Calculated properties

hexagonal ordered W0.5Mo0.5S2 (space group No. 187), biaxially strained by -2.4% in the (0001) plane | GFN1-xTB (tight binding) (remark: doubtful: it relaxed to a cell whose proportions differ from the given one's by over 8%) | mean atomic volume: 16.6 Å³ per atom
orthorhombic intermetallic CoPd (space group No. 65), uniaxial [001] strain of -2% | EAM (force field) | mean atomic volume: 13.1 Å³ per atom
orthorhombic ordered PtGe0.5Si0.5 (space group No. 31), biaxially strained by -1% in the (010) plane | r2SCAN+SOC | DOS at E_F: 0.228 states/eV per atom
SrPbTi2O6 (space group Fm-3m) | r2SCAN+rVV10 | shear modulus (VRH average): 114.0 GPa | Young's modulus E in the Hill approximation: 286.2 GPa | C11: 343.1 GPa | C12: 120.2 GPa | C44: 115.8 GPa
trigonal scandium aluminum nitride (Sc5AlN6) (space group No. 157) | DFT (PBEsol) | calculated minimum vertical band gap: 0.695 eV
TaNbO5 (space group I4mm) | SCAN | calculated band gap: 1.69 eV
tetragonal lithium indium antimonide (Li2InSb) (space group No. 123) | PET-OMat-S (machine-learned potential) | incompressibility: 37 GPa
half-Heusler TiNiGe (space group No. 216) | DFT (PBEsol) | mean atomic volume: 14.6 Å³ per atom